DFT results

Hf3ZrO8 [P1] (+1.5% biaxial strain in the (001) plane) was studied in MACE-MPA-0 (machine-learned potential), where its volume equals 11.6 Å³/atom.